1. Ca2Ta2O7 (Fd-3m): DFT (LDA) (remark: doubtful: it includes the strain energy of another functional's geometry) enthalpy of formation -3.4 eV/atom
2. LaYO₃ (P3m1), (112̄0) surface, 5.7 Å film: DFT (LDA) calculated smallest direct gap 2.759 eV
3. ScZrGa₂Ge₂ (Amm2), Sc_Ge⁰ (next to 4 Ga, 2 Ge, 4 Sc and 2 Zr), 36-atom cell: DFT-r2SCAN density of states within about 0.4 eV of the Fermi energy 0.443 states/eV per atom
4. In₄GaSb₂As₃ (Cm): SCAN (remark: doubtful: it includes the strain energy of another functional's geometry) E_mix (ref. In₄GaAs₅ and In₄GaSb₅, both Imm2) 23.96 meV/atom
5. Rb2CdI3Cl (Immm): DFT-PBEsol calculated energy gap 1.9 eV
6. CaCuF₄ (I4/mcm): LDA+U highest spin magnetic moment among all atomic sites 0.753 μB
7. Ge4S7Se (R3m), neutral S vacancy (site 2 of 3), 24-atom cell, from the pure elements: DFT-PBEsol defect formation enthalpy ΔHf 0.9 eV
8. SnGeSeTe (R3m): DFT (LDA) (remark: doubtful: the gap is so narrow that the bands may be inverted) hole effective mass mh* harmonically averaged over directions 0.134 m0
9. LiAgCl₂ (R3̄m), (112̄0) surface, 7.4 Å film: DFT-PBEsol calculated energy gap 2.5 eV
10. InGaS₂ (R3m): PBE+D3(BJ) lattice parameter along the a axis 3.728 angstrom, c 23.59 angstrom, crystallographic density Dx 4.362 g/cc, mean NN distance 2.445 angstrom, mean interlayer spacing ⟨d⟩ 7.864 angstrom
11. Re₃MoO₁₂ (P4/mmm): DFT-r2SCAN lattice parameter along the a axis 5.312 angstrom, c 7.511 angstrom
12. Zr₂HfTiO₈ (P1): CHGNet 0.3.0 (machine-learned potential) mean atomic volume 12 Å³/atom
13. ZrNiSi₂ (Pmn2₁), (100) surface, 7.7 Å film: DFT-PBEsol specific surface energy 1.6 J/m2
14. CaF2-type CoSi₂, (110) surface, 9.4 Å film: DFT-PBEsol specific surface energy 2.0 J/m2
15. Hf₂S₂SeTe (Pm), Fᵢ⁰, 24-atom cell: rev-vdW-DF2 largest displacement magnitude among host-lattice atoms 0.490 angstrom
16. Ga₂PAs (Cm): PET-MAD-S 1.6 (machine-learned potential) mean atomic volume 21 Å³/atom
17. BaSr (Pm3̄m): revPBE density of states within about 0.4 eV of the Fermi energy 1.156 states/eV per atom, G_VRH 13.52 GPa, VRH-averaged elastic modulus E 32.76 GPa, enthalpy of mixing ΔH_mix with respect to pure Im3̄m barium and Im3̄m strontium -1.311 meV/atom, isotropic Poisson ratio (VRH) 0.212
18. WTaS4 (P-6m2), neutral Ta vacancy, 24-atom cell: DFT-r2SCAN density of states within about 0.4 eV of the Fermi energy 0.278 states/eV per atom
19. antifluorite Mg₂Si, Ag_Mg, 1 in 32: DFT-PBEsol energy of substitution 0.5 eV
20. TaMoN2 (P63/mmc), (11-20) surface, 5.8 Å film: rev-vdW-DF2 density of states within about 0.2 eV of the Fermi energy 0.416 states/eV per atom
21. GeSiO4 (Pmn21), N substituting for O (next to 1 Ge and 2 Si), 12.5% N: MS2 (remark: doubtful) calculated widest DOS gap near the Fermi level EF 1.329 eV
22. zinc-blende ZnSe (F-43m): AM05 calculated smallest direct gap 1.299 eV [lab value: band gap = 2.82 eV (zincblende, 0 K)]
23. WReB (Fmmm), (110) surface, 8.1 Å film: SevenNet-0 (machine-learned potential) specific surface energy 2.5 J/m2
24. LiGaS₂ (P3m1), (112̄0) surface, 11.4 Å film: DFT (LDA) ionization potential 5.9 eV